DFT results

| formula | symmetry | experimental value | method | remark | ΔH_f [eV atom⁻¹] |
|---|---|---|---|---|---|
| ZrTiZn2Si4 | P4mm | - | PET-OMAD-S (machine-learned potential) | - | -0.49 |
| Hg4Se3Te | Amm2 | - | hybrid DFT (HSE06) | - | -0.30 |
| Fe4CoNiB4 | C2/m, #12 | - | DFT (PBEsol) | - | -0.29 |
| Cd3ZnTe4 | Pmm2 | - | WC | - | -0.25 |
| KVCl6 | F-43m, #216 | - | PET-MAD-S 1.6 (machine-learned potential) | - | -1.49 |
| Sc3H2FBr3I3 | Cm, #8 | - | vdW-DF-cx | - | -1.91 |
| K2SO3 (potassium sulfite) | P-3m1, #164 | formation enthalpy -1125 kJ/mol (298 K) | OFR2 | - | -1.75 |
| RuCo2NiSi8 | P4/mmm, #123 | - | rSCAN | doubtful: it includes the strain energy of another functional's geometry | -0.36 |
| CaY3 | P-6m2, #187 | - | PET-OMat-S (machine-learned potential) | - | 0.05 |
| CuIn2 | P4/mmm | - | hybrid DFT (HSE06) | - | 0.04 |
| ordered In3Se0.5S1.5 | Pm, #6 | - | PET-OMAD-S (machine-learned potential) | - | -0.38 |
| K2PbSnP2 | P3m1 | - | PET-OMat-S (machine-learned potential) | - | -0.32 |
| TaTiWMo | F-43m, #216 | - | DFT (PBEsol) | - | -0.07 |
| Ti3Ta2Zn | Cmmm, #65 | - | DFT (PBEsol) | doubtful: the cells may differ in a second way, such as a distortion that only some of them made, so their differences needn't come from the stated change | 0.00 |
| BeHg2Te3 | P3m1, #156 | - | rev-vdW-DF2 | - | -0.09 |
| Pd4Zn2InSn | P4/mmm, #123 | - | DFT (r2SCAN) | - | -0.52 |
| MnRuRhGe | F-43m, #216 | - | MACE-MPA-0 (machine-learned potential) | - | -0.37 |
| MgHg2Zn5S8 | P3m1, #156 | - | PET-OMAD-S+D3(BJ) (machine-learned potential) | - | -0.77 |
| Ti3C2 | P-3m1, #164 | - | DFT (PBEsol) | - | -0.81 |
| Sn2TeSe4S2 | C2, #5 | - | HSE06+D3(BJ) | - | -0.31 |
| LaGeAl3 | I4mm, #107 | - | OFR2 | - | -0.43 |
| Sb2Se2ICl | C2/m | - | HSE06+D3(BJ) | - | -0.50 |
| W4ZnGeC2 | P-6m2 | - | rSCAN | - | 0.13 |
| CdInBiSe | R3m | - | hybrid DFT (HSE06) | doubtful: it includes the strain energy of another functional's geometry | -0.36 |